crystal & symmetry & system & theory & remark & result \\
\hline
cubic wolfram (W) & Im$\bar{3}$m & one phosphorus atom captured by a single vacancy, P next to 14 W, including the vacancy's formation, P taken from PH3 with release of H2 & PBEsol on rescaled r²SCAN geometries & not checked against measurements & solution energy without ZPE correction 0.93 eV; ZPE-corrected solution energy (ZPE from r2SCAN) 0.72 eV \\
hydroxylated α-quartz SiO$_{2}$(0001) (9.7 geminal silanols/nm²) & - & etch step (*O)2SiF2 + CHF3(g) → (*O)SiF3 + *OCHF2 (CHF3 breaking the Si-O back bond), 1.44 nm² cell & RPBE//r²SCAN+rVV10 & not checked against measurements & reactant adsorption energy (negative if bound) 0.02 eV; reaction energy ΔE$_{r}$ (product relative to isolated reactants) 2.85 eV; ΔE$_{rxn}$ (separated reactants → product, best site found) 2.12 eV \\
WF$_{6}$ + SiH$_{2}$Cl$_{2}$ → W(SiHCl$_{2}$)F$_{5}$ + HF (silylation, gas phase) & - & - & CCSD(T)//ωB97X-D3(BJ) & not checked against measurements; its basis overbinds saddles with such heavy atoms, so the barrier is probably too low & enthalpy barrier at 298 K with respect to the free reactants on the singlet potential energy surface 211.2 kJ mol⁻¹ \\
the gas-phase ion-pair formation e⁻ + C2F5CN → CF2CN⁻ + CF3⁺ + e⁻ & - & parent molecule: pentafluoropropionitrile & ωB97M-V//ωB97X-D3(BJ) & not checked against measurements & thermodynamic energy threshold E$_{thr}$ at 0 K 10.67 eV \\
Cu(111) with adsorbed BI$_{3}$ & - & - & RPBE//rev-vdW-DF2 & the same calculation in rev-vdW-DF2 missed its lab check; some starts fell apart, so it may be short-lived & energy of adsorption (negative = exothermic) -0.33 eV; reaction energy to form it from the gases HI, BH$_{3}$ and H$_{2}$ -1.79 eV \\
amorphous In-Ga oxide (In:Ga = 1:1) & - & In atom (with a share of the trapped electrons; neighbours O at 2.16, 2.18, 2.23 and 2.32 Å; nearest metal In at 2.94 Å; 2.05 Å from the defect) at an O vacancy (charge 0; the missing O was bonded to 4 In; nearest metals In at 1.7 Å, In at 2.1 Å, In at 2.5 Å, In at 2.6 Å and Ga at 3.8 Å) & LAK ΔSCF on r²SCAN geometries & not checked against measurements; a learned potential made the glass; includes a lasting rearrangement of the glass & In 3d XPS binding energy shift vs. the mean over In atoms in the defect-free film -0.47 eV \\
non-crystalline In–Ga–Zn oxide with [In]:[Ga]:[Zn] = 2:2:1 & - & O atom (bonded to 3 In and 1 Zn; 2.90 Å from the defect) at interstitial H (charge -1; as a hydroxyl; nearest metals Zn at 2.5 Å, In at 2.7 Å, Zn at 2.7 Å, In at 3.0 Å and Ga at 3.1 Å) & r²SCAN & not checked against measurements; a learned potential made the glass; metals trap two of the electrons, and in HSE06 such forms are almost never as stable as charge +1; without the cell's charged background, about 0.2 eV higher per unit of positive charge; with the core hole its sign may differ & initial-state ΔBE(O 1s) vs. the O mean in the defect-free film 0.28 eV; O 1s binding energy shift in the initial-state approximation, relative to the same atom without the defect -0.05 eV \\
breaking of the Ge-F bond on acid hydrolysis of the [GeF$_{4}$-F]⁻ anion by H$_{3}$O⁺ in water & - & 3 further explicit waters, etchant at 1 mol/L, associative path & ωB97M-V/SMD//B3LYP-D4 & this method missed its lab check & electronic complexation energy (reactant complex minus separated reactants) -36.4 kJ mol⁻¹; electronic energy of the intermediate (IM, adduct) relative to the separated-reactant asymptote -72.7 kJ mol⁻¹; second-transition-state electronic energy ΔE measured from the isolated reactants (Ge–F bond scission accompanied by 2 H transfers) -7.1 kJ mol⁻¹; ΔE$_{elec}$ of the product complex vs. separated reactants -52.6 kJ mol⁻¹ \\
gas-phase fragmentation of the GaFBr$_{2}$⁻ anion to Br⁻ and neutral GaFBr & - & - & ωB97M-V//ωB97X-D3(BJ) & not checked against measurements & 0 K dissociation energy 2.16 eV \\
pristine molybdenum (110) substrate & - & surface Mo atom (bonded to 10 Mo, and to O of the adsorbate; 0.1 Å above the adsorbate-free surface's top heavy atom; one of 5 alike) beside reacted MeSO3H (split into CH3OS (on Mo), O (on Mo) and OH (on Mo)), coverage 0.89 per nm² & r²SCAN+rVV10 & other products may be lower & shortest Mo-Mo bond distance 2.66 Å; upper end of the Mo–Mo bond-length range 3.22 Å; d(Mo–O_ads) 2.13 Å \\
amorphous Ga-Zn-O with Ga:Zn = 1:2 & - & Zn atom (with a share of the trapped electrons; neighbours O at 2.01, 2.04 and 2.08 Å; nearest metal Zn at 2.50 Å; 1.87 Å from the defect) at an O vacancy holding one H (charge -1; as H on metal; the missing O was bonded to 4 Zn; nearest metals Zn at 1.6 Å, Zn at 1.8 Å, Zn at 1.9 Å, Zn at 2.1 Å and Zn at 2.9 Å) & HSE06 ΔSCF on r²SCAN geometries & not checked against measurements; a learned potential made the glass; it may ionize in a larger cell; metals trap two of the electrons, and in HSE06 such forms are almost never as stable as charge +1; without the cell's charged background, about 0.2 eV higher per unit of positive charge & Zn 2p XPS binding energy shift vs. the mean over Zn atoms in the defect-free film -0.33 eV \\
TiSi & Pnma & (210) surface, outer planes as cut: Si2/Si2/Ti2/Ti2 at depths of 0.0/1.6/1.8/2.3 Å, axes: 6.5 × 3.6 × 5.0 Å & RPBE//rev-vdW-DF2 & not checked against measurements & vacuum work function 4.92 eV \\